{"formula": "monoclinic Ni₄Ti₂Hf₂Si₃Ge", "sg": "Cm, monoclinic", "xc": "LDA", "remark": "doubtful: it includes the strain energy of another functional's geometry", "energy of mixing from HfTiNi2Si2 and HfTiNi2Ge2 in the R3m structure [meV/atom]": 2.984}